## A-type La₂O₃, Ni-for-La substitution (Ni_{La}), charge -2, spin 1/2, about C1 symmetry, nucleus: La with 7 O at 2.33 to 2.98 Å, 3.51 Å from the atom with the most spin, mean of 2 alike
PBEsol on HSE06 geometries results
remark: hardly checked against measurements for such a metal; the isotropic part lacks core polarization
isotropic ¹³⁹La hyperfine coupling a: -4.88 MHz
axial ¹³⁹La hyperfine coupling b (A∥ = a + 2b): 0.77 MHz